First-principles data

Formula & Functional & Remark & Peak energy of the proposed reaction pathway with respect to the adsorbed reactant [eV] \\
\hline
surface reaction Al(CH3)3Cl_ads → Al(CH3)3_ads + Cl_ads on single-crystal Mo(111) & optB88-vdW//rev-vdW-DF2 & the same calculation in rev-vdW-DF2 missed its lab check; no saddle, as the path falls straight to the products & 0.15 \\
elementary step Al(CH3)Cl* + * → AlCl* + CH3* on Ru(0001) & r2SCAN+rVV10//rev-vdW-DF2 & the same calculation in rev-vdW-DF2 missed its lab check; no saddle was found on the path & 0.18 \\
the reaction MoOI2* → MoOI* + I* on Si-terminated tetragonal MoSi2(112) & rev-vdW-DF2 & this method missed its lab check; the surface itself rearranges; no saddle, as the path falls straight to the products; the top lies below the separated reactants or products & -0.08 \\